At the r2SCAN level, an N DB with two Ga back bonds and one Al back bond near the SiO2/Al0.25Ga0.75N interfaces on the polar faces (0.8 Å into the Al0.25Ga0.75N from interface 2, the N face, (000-1), of Al0.25Ga0.75N against SiO2, total charge 0, reaction: N-H → bare N + H on a nearby anion) (remark: one path at one site in one model; only H's modes are counted, with one too many at the saddle; not checked against measurements) shows a zero-point correction to the forward barrier (with hydrogen) of -0.136 eV, a zero-point correction to the forward barrier (with deuterium) of -0.096 eV, a zero-point correction to the reverse barrier (with hydrogen) of -0.116 eV, a zero-point correction to the reverse barrier (with deuterium) of -0.082 eV, a zero-point correction to the reaction energy (with hydrogen) of -0.020 eV and a zero-point correction to the reaction energy (with deuterium) of -0.014 eV.

At the HSE06 level, the O-vacancy pair (O_i–V_Ge) in diamond-cubic germanium (net spin 0 μB at charge 0 and 1 μB at charge -1) (remark: such values missed their lab check) shows an emission width at 0 K (electron capture at charge 0) of 0.08 eV and an emission width at 0 K (hole capture at charge -1) of 0.08 eV.

At the HISS level, a Ga vacancy near the interface of pseudomorphic Al0.25Ga0.75N on GaN(0001) (3.6 Å into the GaN from interface 1, the Ga face, (0001), of GaN against Al0.25Ga0.75N, at a site bonded to 4 N) (remark: one site in one model; shallow levels aren't counted; the defect moves or rebonds away from this site; includes a wider rearrangement of the stack; a broken-symmetry spin state) shows a stable charge with the Fermi level at the VBM of GaN of 4 e and a stable charge with the Fermi level at the CBM of GaN of -3 e.

According to rev-vdW-DF2, the band of the umbrella of CH3 bonded to Hf (one mode per cell) at the reacting site after the step O-H* + Hf(MeCp)2Me(OMe) → O-Hf(MeCp)Me(OMe)* + MeCpH on (101) surface of α-cristobalite SiO2 with 4.9 Q³ silanols/nm² (1.6 nm² cell) (remark: such values missed their lab check in r2SCAN+rVV10; the product may have lower forms) has a harmonic wavenumber of 1142 cm-1.

According to HSE06 (relaxed in HSE06), amorphous indium gallium oxide (1:2 In:Ga) with one O replaced by F (at an O site originally bonded to Ga at 1.78 Å, In at 2.05 Å, In at 2.12 Å) (remark: a learned potential made the glass; not checked against measurements; one site in one model) has a Fermi level, counted upwards from the conduction band minimum, at which the ion takes two electrons and parts into a neutral O vacancy and a distant ion (charge +1) of 0.21 eV.

At the PBEsol + spin-orbit coupling + Landauer transport level, Sn at the Σ3 (111)[1-10] symmetric tilt grain boundary in bcc W (substituting for W, 5.75 solute atoms per nm²) (remark: the same calculation in r2SCAN missed its lab check on pure metals' clean boundaries; may not be converged) shows a specific resistance added to the clean boundary's of 0.82 fΩ m², a specific resistance of 2.26 fΩ m², a mean electron reflection probability of 64.2 % and a Landauer conductance per area of 0.2840 ×10¹⁵ S/m².

According to r2SCAN on HSE06 geometries, the Ti-Sc pair (Ti_Hf–Sc_Hf) in monoclinic hafnium(IV) oxide (charge 0, spin 1/2, about C1 symmetry, nucleus: Sc with 7 O at 2.12 to 2.32 Å, part of the defect, 2.19 Å from the atom with the most spin) (remark: transition-metal guests' couplings missed their lab check; a lower, rearranged state exists) has an isotropic ⁴⁵Sc hyperfine coupling a of -13.7 MHz and an axial ⁴⁵Sc hyperfine coupling b (A∥ = a + 2b) of 0.28 MHz.

At the r2SCAN on r2SCAN+rVV10 geometries level, the reaction Ti-O + CH3OH → Ti-OCH3 + H-O of one molecule with one Ti-O bond in TiO2 glass (at one 1.84 Å bond picked for a low transition state, with the attacked Ti bonded to 6 O, and the leaving O to 2 Ti at an angle of 101° to the bond) (remark: barely checked against measurements; a learned potential made the glass; other bonds change too; probably about 0.2 eV too low, to judge by coupled cluster on molecules; the search is unsure in glasses with a metal; includes a lasting rearrangement of the glass) shows a transition-state energy (relative to the free gas and the empty glass) of 0.73 eV.

At the r2SCAN+rVV10 level, the reaction Hf-O + NH3 → Hf-NH2 + H-O of one molecule with one Hf-O bond in HfAl2O5 glass (mean over 3 typical bonds) (remark: this method missed its lab check on reaction energies; a learned potential made the glass; the search is unsure in glasses with a metal; at some sites the attacked bond doesn't fully break) shows a reaction energy (from the free gas and the empty glass, negative if favourable) of 1.74 eV.

According to HSE06, Mo substituting for Al (Mo_Al) in corundum (aluminum(III) oxide) (charge 0, spin 3/2, about C3 symmetry, nucleus: O with 3 Al at 1.84 to 2.02 Å and 1 Mo at 2.08 Å, 2.08 Å from the atom with the most spin, mean of 3 alike) has an isotropic ¹⁷O hyperfine coupling a of -0.56 MHz, an axial ¹⁷O hyperfine coupling b (A∥ = a + 2b) of 1.54 MHz, a quadrupole coupling eQVzz/h of ¹⁷O of 2.44 MHz, a field-gradient asymmetry η of 0.47, a net spin on the atom (in its Voronoi cell) of 0.069 electrons and a net p spin on the atom (in its PAW sphere) of 0.018 electrons.

At the r2SCAN+rVV10 level, a parallel bilayer of GaSe-type InS on SnSe2 midway between AbC AbbA and AbC BccB stacking (sites lettered from the bottom, anions in capitals, strained to a common lattice) (remark: not checked against measurements) shows an energy relative to AbC AbbA stacking of 17.06 meV per unit cell, an interlayer spacing between the facing atomic planes of 3.219 Å and an electrostatic potential step (vacuum above minus below) of 3.6 mV.

According to ωB97X-D3(BJ), the product complex of the gas-phase ligand exchange Mo(CH2CHCH2)Cp(CO)2 + SiCl4 → MoCpCl(CO)2 + SiCl3CH2CHCH2 (singlet) has an entropy at 298 K and 1 bar relative to the separated reactants of -163.7 J/(mol K) and a total Hirshfeld charge on the first reactant's atoms of 0.29 e.

According to r2SCAN+rVV10//rev-vdW-DF2, Cu(CF3C(O)CC(CF3)O) adsorbed on Al/Cu-terminated θ-CuAl2(101) (remark: the same calculation in rev-vdW-DF2 missed its lab check) has a formation energy (against Cu(s), H2O(g), CH4(g), HF(g) and H2(g)) of 8.94 eV.

At the optB88-vdW//rev-vdW-DF2 level, the fragmentation of surface-bound Mo(PF3)3 into surface-bound Mo(PF3)2 and PF3 on the silicon-terminated (10-11) face of MoSi2 in its hexagonal form (remark: the same calculation in rev-vdW-DF2 missed its lab check) shows an activation barrier from the adsorbed reactant of 1.56 eV.

At the harmonic transition-state theory on RPBE//rev-vdW-DF2 level, the reaction Ir(EtCp)(cod)* → Ir(cyclo[C(CH2CH2)CHCHCHCH])(cod)* + H* on Ir(100) (cod: 1,5-cyclooctadiene) (remark: an adsorbate's ring lies on the surface, and has nearly left its metal) shows a log10 of the backward rate constant in s⁻¹ (300 °C, per site at unit coverages) of -9.6.

According to ωB97M-V//ωB97X-D3(BJ), the reactant complex of the gas-phase abstraction Rh(EtCp)(chd) + OH → Rh(cyclo[CH2CHCHCHCHCH])(EtCp) + H2O (doublet; chd: 1,3-cyclohexadiene) (remark: not checked against measurements) has an enthalpy at 298 K relative to the separated reactants of -133.9 kJ/mol.